1. Ti3ZrGe4Si4 (C222, #21): DFT-LDA (remark: doubtful: it includes the strain energy of another functional's geometry) energy of mixing from TiGeSi and ZrGeSi in the F222 structure 16.04 meV/atom